Computed values

Calculations on SrCaC2H4O6Cl2 (Cm, #8) with GGA-PBEsol yield a ΔE$_{mix}$ vs. C2/m CaCH$_2$O$_3$Cl and C2/m SrCH$_2$O$_3$Cl of 1.517 meV/atom.